Within HSE06 on r2SCAN geometries, an In atom (bonded to 5 O; 2.93 Å from the defect) at an O vacancy (charge +2; the missing O was bonded to 2 In and 1 Zn; nearest metals Zn at 1.5 Å, In at 2.1 Å, Zn at 2.7 Å, In at 2.9 Å and Zn at 3.1 Å) in amorphous indium-zinc oxide (2:1 In:Zn) (remark: such values missed their lab check, which had only other elements; a learned potential made the glass; the sign means little, as η is near 1) is found to have a ¹¹⁵In C_Q of -251 MHz.
wurtzite Al0.67Sc0.33N with As on 2.08% of the anion sites (stress-free, one quasi-random Al32Sc16N47As cell, lowest unconstrained path found for polarization reversal in 48 formula units) was studied in HSE06 on r2SCAN+rVV10 geometries, where its theoretical energy band gap (at the transition state) equals 3.48 eV.
Within r2SCAN+rVV10, the band of the symmetric C-H stretch of CH2 bonded to C and three Mo (one mode per cell) at the reacting site before the step Et* + H* → C2H6 (earlier: C2H6 dissociates at a bond to H) on bare Mo(110) (1.1 nm² cell) (remark: such values missed their lab check in r2SCAN+rVV10) is found to have a harmonic normal-mode frequency of 2668 1/cm and a vibrational wavenumber in the harmonic approximation with hydrogen exchanged for deuterium of 1939 1/cm.
Within transition-state theory on RPBE//r2SCAN+rVV10, the reaction O-Mn(iPr-amd)* + H2 → O-MnH* + HiPr-amd (co-reactant's ligand exchange; following O-H* + Mn(iPr-amd)2 → O-Mn(iPr-amd)* + HiPr-amd; the grafted Mn is bonded to one O and one OH of the surface; iPr-amd = N,N'-diisopropylacetamidinato) on hydroxylated α-cristobalite SiO2(101) with 4.9 single silanols per nm² (in-plane supercell area 1.63 nm²) (remark: r2SCAN+rVV10 missed its lab check on barriers; a lower path may exist) is found to have a lg(r/s⁻¹) per free surface site, gas → TS, 1 Torr, 100 °C of -9.7, a lg(r/s⁻¹) per free surface site, gas → TS, 1 Torr, 200 °C of -6.9, a lg(r/s⁻¹) per free surface site, gas → TS, 1 Torr, 300 °C of -5.0 and a lg(r/s⁻¹) per free surface site, gas → TS, 1 Torr, 400 °C of -3.7.
the gas-phase protolysis Ru(CH3)Cp(CO)2 + HCOOH → Ru(HCOO)(CH3)(CO)2 + CpH was studied in r2SCAN-D4//ωB97X-D3(BJ) (remark: the same calculation in ωB97M-V missed its lab check on transition metals' reaction enthalpies), where its enthalpy of reaction at 298 K equals 79.9 kJ/mol.
The H_i-C_As associate in zincblende boron arsenide (charge -1, C3v symmetry, local vibrational mode: the 6th highest of 7 found about its light atoms, in a phonon gap) was studied in DFT (r2SCAN) (remark: its lab check passed, but had no case like this; further local modes may be missing), where its mode frequency (harmonic) equals 414 1/cm and its ω_harm (¹²C → ¹³C at the defect's C) equals 402 1/cm.
Within RPBE ΔSCF on r2SCAN+rVV10 geometries, a surface Co atom (bonded to 9 Co, and to O of the adsorbate; 0.1 Å above the adsorbate-free surface's top heavy atom; one of 2 alike) beside the adsorbed product of the step OMe* → O* + CH3* (earlier: OMe is adsorbed alone) on clean (0001) surface of cobalt (surface coverage 1.19 nm⁻²) (remark: its calibration, in a metal, may not carry over; the product may have lower forms; about the mean of a spin-split line) is found to have a binding energy of the Co 2p3/2 photoemission line (zero at the Fermi level, calibrated using one measured line) of 778.35 eV.
the gas-phase ion-pair formation e⁻ + RhCp(N2) → RhCp⁻ + N2⁺ + e⁻ was studied in CCSD(T)//ωB97X-D3(BJ) (remark: not checked against measurements; some of this molecule's thresholds have a large triples correction; a ground state's spin is unsure), where its 0 K thermochemical threshold energy equals 15.64 eV.